DFT results

crystal	system	method	remark	E_form per adsorbate (mean, 0.6 nm⁻², reference states SiH4(g), H2(g)) [eV]	E_form per adsorbate (mean, 2.5 nm⁻², reference states SiH4(g), H2(g)) [eV]	E_form per adsorbate (mean, 5.1 nm⁻², reference states SiH4(g), H2(g)) [eV]	E_form per adsorbate (mean, 7.6 nm⁻², reference states SiH4(g), H2(g)) [eV]	E_form per adsorbate (mean, 10.1 nm⁻², reference states SiH4(g), H2(g)) [eV]	E_form per adsorbate (mean, 12.6 nm⁻², reference states SiH4(g), H2(g)) [eV]
SiH adlayer on the Si-terminated RhSi(011) surface (MnP-type structure, axes b < a < c)	supercell area of 1.58 nm²	optB88-vdW//rev-vdW-DF2	not checked against measurements	-0.51	-0.67	-0.64	-0.60	-0.46	-0.29